Computed values

## RbCmSe4 (No. 125)
r²SCAN+rVV10 results
distance to the next valence band of its spin: 0.56 eV

## La8CuAg2 (No. 12)
r2SCAN meta-GGA results
nearest neighbours (La–Ag): 3.04 Å
nearest neighbours (La–Cu): 3.11 Å